First-principles data

| Crystal | Space group | Case | Method | Remark | Result |
|---|---|---|---|---|---|
| triclinic Ag2CdSnSTe3 | No. 1 | - | DFT (PBEsol) | - | relative energy vs. the Cm ordering with 67% heteroatomic pairs -3.706 meV atom⁻¹ |
| Sr2ZnH6 | I4/mmm | - | PET-MAD-S 1.6 (machine-learned potential) | - | B0 41 GPa |
| orthorhombic Ti3TaC3 | No. 63 | - | GFN1-xTB (tight binding) | - | V/N 10.4 A^3/atom |
| CaAu4Sn | F-43m | - | PET-OMat-S (machine-learned potential) | without LO-TO splitting | highest optical phonon frequency at Γ 185 cm⁻¹ |
| Cu2MnZrS4 | Fmm2 | - | DFT (PBEsol) | - | V/N 19.4 A^3/atom |
| orthorhombic BaSrMg5Au5 | No. 47 | - | AM05 | - | N(E) within ~0.4 eV of EF 0.447 states/eV per atom |
| orthorhombic NbNiSi3 | No. 65 | -0.8% uniaxial deformation along [001] | HISS | - | V/N 13.8 A^3/atom |
| tetragonal Rh4Zn3As | No. 139 | - | HSE06 hybrid DFT | - | N(E) within ~0.2 eV of EF 0.157 states/eV per atom |
| CsHgScF6 | P312 | on the lattice of CsHgGaF6 | SCAN0 | - | theoretical direct gap Eg,dir 6.527 eV |
| Ba3CrN3 | Cmcm | - | DFT (PBEsol) | - | V/N 20.4 A^3/atom |
| triclinic C4H6Cl10Ge4 | No. 2 | in the unit cell of C4H6Cl10Si4 | GW (G0W0@PBE) | - | theoretical band-gap energy 6.47 eV |
| AuAgCl6 | P312 | at 1.5 GPa | ωB97X | doubtful | theoretical band-gap energy 5.41 eV |
| Ir2NiCu2Al5 | Cm | - | DFT (PBEsol) | - | V/N 14.1 A^3/atom |
| KBa2O6Cl | R-3m | - | DFT (PBEsol) | - | polycrystalline shear wave velocity 2.859 km s⁻¹; Debye temperature from elastic wave velocities 396.1 K |
| trigonal GaSbSe2Te | No. 156 | - | HSE12 | - | theoretical band-gap energy 0.00 eV |
| alpha′-CoFe | - | +1.6% strain along the [001] axis, no transverse cell relaxation | PBEsol+DMFT | - | largest persistent d-electron local moment in the paramagnet 2.327 μ_B; largest unscreened (instantaneous) d-shell local moment 2.626 μ_B |